With HSE06+D3, we obtain for BiP in Pnma a density of 8.50 g/cm^3 and a ΔE vs. competing phases of 96 meV per atom. With r2SCAN, we obtain for Fe7Te6 in Cmm2 a density of 6.20 g/cm^3, a ΔE vs. competing phases of 21 meV per atom, an energy of cohesion of 3.66 eV per atom and a density of states at the Fermi level of 0.34 per eV per atom. With HSE06 with independent particles, we obtain for AgCu2TaSe4 in P-42m (wavelength: 193) a HSE06 absorption coefficient at 193 nm of 60.04 per μm and an ion-clamped IPA dielectric constant computed on HSE06 bands of 6.34. With Ziman's formula (on r2SCAN's electron-phonon coupling, with PBEsol's spin-orbit correction), we obtain for Li5Pd4Pt in P4/m a (1/ρ)(dρ/dT) of the phonon-limited resistivity at room temperature in r2SCAN with any SOC correction of 0.365 % per K. Calculations on ThTe2O6 in Pbcn with r2SCAN+rVV10 yield a magnetization M of 0.00 Bohr magnetons per atom. Calculations on LiWN2 in P63/mmc with PBEsol yield a bulk modulus B0 of 177 GPa. Calculations on SrBiGaTiO6 in Pm with r2SCAN, at 0 K, by one route yield a spontaneous polarization of 115.0 μC/cm². Calculations on In2GaAlSe4 in P3m1 (carriers: electrons) with a thermal average over PBEsol's bands (fitted to HSE06's) yield a m*_cond (electrons, HSE06 bands) of 0.180 m₀.